DFT results

With TASK, we obtain for Bi substituting for Se (next to 1 Mg and 3 Zn) in Mg3Cd2ZnSe6 in P3m1 (1 in 24) (remark: doubtful: the moment doesn't fit the electron count, so bands are partly filled on this k-mesh) a calculated width of the largest electronic gap close to E_F of 1.712 eV and a calculated occupied-unoccupied gap of 0.000 eV. Calculations on a Ti_Pb center in rock-salt PbSe in Fm-3m, #225 (sublattice concentration 1/16) with PBEsol (remark: doubtful: the moment doesn't fit the electron count, so bands are partly filled on this k-mesh) yield a net μ_spin per cell of 1 μB and a maximum local spin moment of 0.929 μB. Calculations on Ta substituting for Ti (6-fold site) in Ti2W2AlC3 in P63mc (6.25% Ta) with PBEsol yield a near-Fermi-level density of states (DOS, window half-width ≈ 0.4 eV) of 0.295 states/eV per atom. With LDA, we obtain for a free-standing 2D crystal of orthorhombic GeSSe in Pmm2, #25 (layer count 1) (remark: doubtful) an electron affinity (EA) of 4.17 eV. With mBEEF, we obtain for the (11-20) surface of LiLa2TaO6 in R-3 (11.3 Å film) (remark: doubtful: the cells may differ in a second way, such as a distortion that only some of them made, so their differences needn't come from the stated change) an ionization potential (IP) of 6.89 eV. Calculations on monoclinic Ba2H3N3Sr4 in C2/m, #12 with PBEsol yield a formation energy of -0.64 eV per atom. Calculations on an In_Ti center in orthorhombic O7Si2SrTi in Cmcm, #63 (sublattice concentration 1/4) with AK13 yield a net μ_spin per cell of 0.995 μB and a maximum local spin moment of 0.767 μB. With rev-vdW-DF2, we obtain for a neutral W_Ti center (6-fold site) in rhombohedral C3Ti2W2 in R3m, #160 (supercell size: 28 atoms, reference: pure elements) (remark: doubtful: it includes the strain energy of another functional's geometry) an energy of formation of 1.48 eV. With SOGGA, we obtain for a neutral Rh_Mn center in tetragonal MgMn2Rh3 in P4/mmm, #123 (supercell size: 24 atoms, reference: pure elements) (remark: doubtful: it includes the strain energy of another functional's geometry) an energy of formation of 0.99 eV. With HSE06, we obtain for the (11-20) surface of TaVCrC2 in R3m (8.9 Å film) a net magnetization of 0.41 μB per atom. With PBEsol, we obtain for the (100) surface of BaAuNiSn2 in P4/nmm (4.7 Å film) (remark: doubtful) a near-Fermi-level density of states (DOS, window half-width ≈ 0.2 eV) of 0.494 states/eV per atom. Calculations on a neutral As_Ir center in rhombohedral As2IrLa in R-3m, #166 (supercell size: 32 atoms, reference: pure elements) with BEEF-vdW (remark: doubtful: it includes the strain energy of another functional's geometry) yield an energy of formation of 2.72 eV. Calculations on a Sb_Si center in monoclinic Gd2O5Si (sublattice concentration 1/4) with PBEsol yield a calculated width of the largest electronic gap close to E_F of 1.287 eV and a calculated occupied-unoccupied gap of 0.289 eV. Experiment gives undoped Gd2O5Si (monoclinic, P21/c) a band gap of 5.95 eV (single crystal). With PBEsol, we obtain for tetragonal PS2Sc4Si in I-4m2, #119 a formation energy of -1.62 eV per atom. Calculations on rhombohedral F6MnPt in R-3, #148 with HSE12s (remark: not the ground state) yield a maximum local spin moment of 4.638 μB. With HSE06, we obtain for hexagonal Al3Cu2IrY3 in P-62m, #189 a near-Fermi-level density of states (DOS, window half-width ≈ 0.4 eV) of 0.639 states/eV per atom. Calculations on IrRh2Zn in I4/mmm with PBEsol+DMFT yield a maximum long-time d-shell magnetic moment in the paramagnetic phase of 0.067 μB, a maximum instantaneous local moment of a d shell of 1.234 μB and a QP mass enhancement of 1.106. With r2SCAN, we obtain for orthorhombic Ag2Al2Cu in Imm2, #44 a unit-cell parameter a of 2.933 Å, a unit-cell edge length b of 3.774 Å, a lattice parameter c of 13.87 Å, a density of 7.212 g/cm³, an avg. NN distance r_NN of 2.600 Å and a minimum nearest-neighbour distance of 2.567 Å. With PBEsol, we obtain for a Cu_Zn center in cubic AuInScZn in F-43m, #216 (sublattice concentration 1/8) a near-Fermi-level density of states (DOS, window half-width ≈ 0.4 eV) of 0.318 states/eV per atom. Calculations on a Mo_Co center in trigonal AlCo2Si2 in P-3m1, #164 (sublattice concentration 1/12) with PBEsol yield a substitutional energy of 2.75 eV. Calculations on trigonal CGe3Si4 in P3m1, #156 with vdW-DF2 yield a near-Fermi-level density of states (DOS, window half-width ≈ 0.2 eV) of 0.110 states/eV per atom. Calculations on an I_Cl center (site 1 of 2) in tetragonal BrCl5Cs2Ni in I4mm, #107 (I doping level: 20%) with MN12-SX (remark: doubtful) yield a calculated width of the largest electronic gap close to E_F of 2.080 eV. Calculations on a neutral N_i center in tetragonal CFeHfRu2 in P4/mmm, #123 (30-atom supercell) with AM05 yield a near-Fermi-level density of states (DOS, window half-width ≈ 0.4 eV) of 0.562 states/eV per atom. Calculations on a slab model of the (110) surface of SbTh (roughly 11 Å in thickness, outermost Th sites occupied by La) with HISS yield a calculated E_g of 0.00 eV. Calculations on a neutral N interstitial in Nb5B2As in Fmmm (32-atom cell) with rev-vdW-DF2 yield a near-Fermi-level density of states (DOS, window half-width ≈ 0.4 eV) of 0.350 states/eV per atom. Calculations on triclinic Al8C2O3S5 in P1, #1 with HSE06 yield a calculated E_g of 3.86 eV. Calculations on a Zn_Bi center in monoclinic BiLaRb2Se4 in P2/m, #10 (sublattice concentration 1/4) with r2SCAN+D3(BJ)-ATM yield a net μ_spin per cell of 1 μB and a maximum local spin moment of 0.366 μB. With HSE06, we obtain for a neutral Al-on-Mn antisite in Mn2AgAl3 in P4/mmm (24-atom cell) a near-Fermi-level density of states (DOS, window half-width ≈ 0.4 eV) of 0.271 states/eV per atom, a spin polarization near E_F of -19.88 %, a net μ_spin per cell of 22.34 μB and a maximum local spin moment of 3.572 μB. With SOGGA, we obtain for an Al_Ni center in tetragonal NiSiZr in P4/nmm, #129 (sublattice concentration 1/8) a near-Fermi-level density of states (DOS, window half-width ≈ 0.4 eV) of 0.556 states/eV per atom. With PBEsol, we obtain for a Ti_Ba center in tetragonal BaO4W (sublattice concentration 1/4) an average distance from the impurity site to the 8 nearest atoms of 2.472 Å and a ΔV_atom/V_atom of -4.568 %. With HISS, we obtain for the (11-20) surface of rhombohedral CdMg2Se5Zn2 in R3m, #160 (8.2 Å slab) an electron affinity (EA) of 3.45 eV. With HSE06, we obtain for triclinic H4INaO2 in P-1, #2 a calculated width of the largest electronic gap close to E_F of 4.775 eV and a calculated occupied-unoccupied gap of 4.775 eV.